Simulation summary

| crystal | symmetry | system | theory | calculated electronic band gap [eV] |
|---|---|---|---|---|
| TiMoFe2As4 | Pm | on the lattice of CrMoFe2As4 | HISS | 0.0 |